DFT results

fresnoite-type Rb₂V₃O₈ by r2SCAN+U → volume 17.1 A^3/atom
α-AgF2 (space group Pbca), reaction: release_F2 by the RPA on a reaction (on r2SCAN's orbitals) → energy required to liberate one F₂ molecule at the RPA level 2.47 eV per molecule
Cr1 S3 Sm1 (space group Pnma, no. 62) by r²SCAN → shear modulus 56 GPa, modulus of elasticity 141 GPa
Li3 Mo1 O4 (space group Pmmn, no. 59) by r²SCAN → largest atomic magnetic moment 0.45 μB, magnetization 0.00 T, magnitude of the spin polarisation P at the Fermi energy 0.00 %, energy change from FM to the most stable non-FM ordering -23 meV per magnetic atom